Sr2MgO2Br2 [I4/mmm] by HSE06 hybrid DFT → calculated VBM–CBM gap 5.40 eV
Be5CN2 [P63mc] by r2SCAN meta-GGA → calculated VBM–CBM gap 2.28 eV
AlSi2C2N [Pmn21] by GW (G₀W₀@r²SCAN) → calculated VBM–CBM gap 2.77 eV
Cd30SnSe24S8 [P-43m] by r²SCAN+rVV10 → calculated VBM–CBM gap 0.84 eV
HgNb6S14 [P1] by HSE06 hybrid DFT → calculated VBM–CBM gap 0.24 eV
Nd4Si4O5N6 [P213] by HSE06 hybrid DFT (remark: 4f levels left out) → calculated VBM–CBM gap 4.82 eV
Y2AlCr2F15 [R-3c] by HSE06 hybrid DFT → calculated VBM–CBM gap 5.84 eV
CoCd3 [I4/mmm] by r²SCAN+rVV10 → calculated VBM–CBM gap 0.00 eV